Calculated properties

We ran SevenNet-l3i5 (machine-learned potential) on the (100) surface of Ir2 Ti2 Y1 in I4/mmm, #139 (6.3 Å thick film) and found that its surface energy is 1.3 J/m2.
We ran vdW-DF2 on the point defect Cs(Ba) (site 1 of 2) in Ba2 O3 Zn1 in C2/c, #15 (site fraction 1/8) (remark: doubtful: it includes the strain energy of another functional's geometry) and found that its substitution energy is 3.9 eV.
We ran optB88-vdW on Nb1 Si4 Ti4 V1 in P4/m, #83 and found that its E_f is -0.7 eV/atom.
When Al1 Au1 Ta2 in I4/mmm, #139 is calculated with PET-MAD-S 1.6 (machine-learned potential) (remark: without LO-TO splitting), the highest Γ-point phonon frequency is 304 cm-1.